TiN in Fm-3m (on the lattice of ZrN) was studied in PET-OMat-S (machine-learned potential), where its G$_{VRH}$ equals 64.35 GPa, its VRH Young's modulus equals 155.8 GPa, its elastic constant C$_{11}$ equals 120.7 GPa, its elastic constant C$_{12}$ equals 74.29 GPa, its elastic constant C$_{44}$ equals 123.5 GPa and its VRH Poisson's ratio equals 0.211. Measurements on unstrained TiN (NaCl type, Fm-3m) find a Young's modulus of 390 GPa. Measurements on unstrained TiN (cubic, Fm-3m) find a shear modulus of 192 GPa and a Poisson's ratio of 0.19.
Within HSE06@PBE, ordered In$_{0.5}$GaAl$_{0.5}$O$_3$ in No. 146 (under +2.25% shear between [0001] and [11$\bar{2}$0]) is found to have a calculated smallest valence-to-conduction band gap at the same k-point of 4.555 eV.